Computed values

r2SCAN gives orthorhombic In2 Pt1 Yb1 [Cmcm, no. 63] an optical reflectivity R at 450 nm of 52 %, an optical reflectivity R at 550 nm of 50 %, an optical reflectivity R at 633 nm of 54 % and an optical reflectivity R at 650 nm of 56 %.